When K2LiAg3V2O8 [P-4] is calculated with PBEsol+U (remark: doubtful: it includes the strain energy of another functional's geometry), the enthalpy of mixing ΔH_mix from the I-42m end members KAg2VO4 and KLi2VO4 is -0.440 meV/atom.